Simulation summary

MgMnCo2 [P4/mmm, no. 123], -1.5% (001) biaxial strain / PBEsol / lowest optical phonon frequency at Γ (imaginary shown as negative) 196.8 cm⁻¹
NiSi [P6_3/mmc, no. 194] / PET-OMat-S (machine-learned potential) / lowest optical phonon frequency at Γ (imaginary shown as negative) 162.6 cm⁻¹
Sc3GaAlN5 [R3m, no. 160], uniaxial strain ε = -3% along [0001] / r²SCAN / lowest optical phonon frequency at Γ (imaginary shown as negative) 70.02 cm⁻¹ / direction-averaged optical dielectric constant 5.837 / n∞ (orientational average) 2.416 / Δn (ne − no) -0.054
MgAl3O [Pm-3m, no. 221] / MACE-MPA-0 (machine-learned potential) / lowest optical phonon frequency at Γ (imaginary shown as negative) -113.3 cm⁻¹
PbS [R3m, no. 160] / r²SCAN / lowest optical phonon frequency at Γ (imaginary shown as negative) 36.48 cm⁻¹
kesterite Ag2ZnSnS4, at 2 GPa / HSE06 / lowest optical phonon frequency at Γ (imaginary shown as negative) 33.68 cm⁻¹
InAl2BAs4 [R3m] / PBEsol / lowest optical phonon frequency at Γ (imaginary shown as negative) 41.38 cm⁻¹
In2Ga3As5 [I-4m2, no. 119] / r²SCAN / lowest optical phonon frequency at Γ (imaginary shown as negative) 48.34 cm⁻¹ / directionally averaged lattice thermal conductivity κL at 300 K 17.96 W/mK / in-plane (⊥ c) lattice thermal conductivity at 300 K 20.42 W/mK / average lattice thermal conductivity of the isotopically pure crystal at 300 K 18.09 W/mK